[GFN1-xTB (tight binding)] AlP (No. 136), -1.5% [001] uniaxial strain: atomic volume = 22.4 Å³/atom
[r2SCAN] ZnRh3 (No. 47): a-axis lattice constant = 2.726 angstrom, b-axis length = 3.751 angstrom, c-axis lattice parameter = 5.337 angstrom, D_calc = 11.38 g cm⁻³, ⟨dNN⟩ = 2.667 angstrom
[HSE06] PtSi3C3Sn (No. 6): density of states within about 0.2 eV of the Fermi energy = 0.133 states/eV per atom
[HSE06] MgLaSn2 (P4/mmm): density of states within about 0.2 eV of the Fermi energy = 0.551 states/eV per atom, Hill-averaged shear modulus GH = 29.40 GPa, Hill-averaged Young's modulus = 74.98 GPa, elastic tensor component C11 = 78.14 GPa, elastic tensor component C12 = 40.97 GPa, elastic tensor component C13 = 39.65 GPa